1. KLiS2Zn(105) (I-4m2): r²SCAN+rVV10 surface energy 0.53 J/m²
2. Co3Fe2Ga(0001) (P-3m1): r2SCAN surface energy 2.52 J/m²
3. ilmenite-type lithium metaarsenate(0001): r2SCAN surface energy 0.29 J/m²
4. Cd2MgS3(110) (Cmc2_1): r²SCAN+rVV10 surface energy 0.60 J/m²
5. Au4HfLi(20-1) (C2/m): r2SCAN surface energy 1.17 J/m²
6. CaIn10O16(11-20) (R3m): r2SCAN surface energy 1.18 J/m²
7. AgGeInSe4(114) (I-4): r²SCAN+rVV10 surface energy 0.62 J/m²
8. β-Mn-type CMo3Re2(110): r2SCAN surface energy 2.92 J/m²
9. B2MnMo2(110) (P4/mbm): r2SCAN surface energy 3.37 J/m²
10. InNi4Sc(311) (F-43m), spin polarization neglected: r2SCAN surface energy 1.92 J/m²
11. CRu3Zr(111) (Pm-3m): r2SCAN surface energy 2.67 J/m²
12. NNdNiSi(101) (P4/nmm), spin polarization neglected: PBEsol surface energy 1.83 J/m²
13. CaCu5-type lanthanum pentanickel(20-21): r2SCAN surface energy 1.85 J/m²
14. Cu2ZnGeTeS3 (Cm), (001) surface: r²SCAN+rVV10 surface energy 0.58 J/m²
15. Ag2CdSnTe4(102) (I-42m): r2SCAN surface energy 0.30 J/m²
16. KCaBiCl6 (P21), (11-2) surface: r2SCAN (remark: perhaps lowered by a distortion) surface energy 0.22 J/m²
17. Ag2SbSe3(102) (Pnma): r²SCAN+rVV10 surface energy 0.51 J/m²
18. Mg2HgZnS4 (I-42m), (102) surface: r²SCAN+rVV10 surface energy 0.64 J/m²
19. Cu3Mn3Te8(01-15) (R-3m): r2SCAN surface energy 0.31 J/m²
20. BFeMn(10-2) (C2/m): r2SCAN surface energy 2.52 J/m²
21. Ce3GeO8(213) (I-42m): r2SCAN surface energy 1.12 J/m²
22. Sc3Ni2Zn9 (Immm), (012) surface, no spin: r2SCAN surface energy 1.26 J/m²
23. BeCd2Te3(010) (Cc): r²SCAN+rVV10 surface energy 0.42 J/m²
24. LaPd5(10-12) (P6/mmm): r2SCAN surface energy 1.57 J/m²
25. BiCdHSr(103) (P4/nmm): r²SCAN+rVV10 (remark: may be polar) surface energy 0.67 J/m²
26. MoN4Zr4(310) (I4/m): r2SCAN surface energy 1.69 J/m²
27. Sc2AlSi2 (P4/mbm), (210) surface: r²SCAN+rVV10 surface energy 1.60 J/m²
28. TaW7(113) (P4/mmm): r²SCAN+rVV10 surface energy 4.20 J/m²
29. NaGaTe2 (I4/mcm), (110) surface: r2SCAN (remark: may be polar) surface energy 0.59 J/m²
30. AgCu2SbS4 (I-4), (112) surface: r²SCAN+rVV10 surface energy 0.48 J/m²
31. SrZnF4 (I41/a), (101) surface: r2SCAN surface energy 0.61 J/m²
32. F8RaSc2(11-1) (C2/m): r2SCAN (remark: may be polar) surface energy 1.16 J/m²